Calculated properties

Crystal; Space group; System; Theory; Maximum site-projected spin moment [Bohr magnetons]
monoclinic MnSiN₂; #8; -4.5% uniaxial strain along [001]; r²SCAN; 3.255